Computed values

- clean wurtzite ZnO(10-10), surface Zn atom (bonded to 3 O, and to Cl of the adsorbate; 0.2 Å below the adsorbate-free surface's top heavy atom) beside the adsorbed product of the step Si2Cl6 → SiCl3* + SiCl3* (SiCl3 = trichlorosilyl), coverage 0.75 per nm²: HSE06 ΔSCF on r2SCAN+rVV10 geometries (remark: its lab check passed, but had no case like this; its calibration, in a metal, may not carry over; the product may have lower forms) core-level Zn 2p3/2 binding energy (from the vacuum level of the adsorbate-free surface, calibrated to one measured line) 1027.03 eV